Calculations on the transition state of the gas-phase reaction HfCp2Cl2 + cyclo[NHSiH2NHSiH2] → Hf(NHSiH2NHSiH2(cyclo[CHCHCHCHCH]))CpCl2 (singlet path; second reactant: a molecular model of a silazane ring of two Si; surface modeled: silicon nitride) with ωB97X-D3(BJ) (remark: another of the model's groups binds in the highest saddle, which may lie too low) yield a MBO of the extra C–Si bond between the two reactants of 0.36 and a Hirshfeld group charge Q of the atoms originating from the first reactant of -0.01 e.